Simulation summary

monoclinic hafnium dioxide, Tc at the Hf position, overall spin moment 2 μB when the defect charge is +1, 3 μB when it is 0
functional: HISS
remark: the host also self-traps holes; such barriers missed their lab check, and real ones can be far lower
Marcus barrier for hole capture in charge state 0: 0.05 eV